DFT results

formula, space group, system, method, remark, net spin moment [Bohr magnetons per atom]
NiRhF₆, #149, -, DFT (PBEsol), doubtful: the smearing may have much effect on the result, 0.36
MnFeHfSi2, I-4m2, "(100) surface, 5.5 Å film", HLE17, -, 1.13
TiAu, -, "(100) film, about 14 Å thick, with platinum in place of the outermost gold", SOGGA, doubtful, 0.08
Rb₂MoWCl₁₂, #166, -, DFT (r2SCAN), -, 0.12
Co₃Pt₄Ni, #139, -, hybrid DFT (HSE06), "doubtful: the run may have ended in a false, metastable or unconverged electronic or spin state", 1.14
URu₂Si₂, #139, -, hybrid DFT (HSE06), not the ground state, 0.49
Li2UBr6, C2/m, -, hybrid DFT (HSE06), -, 0.22
Mn₂CoZn, -, "(110) film, ~8 Å thick", HSE12s, -, 2.52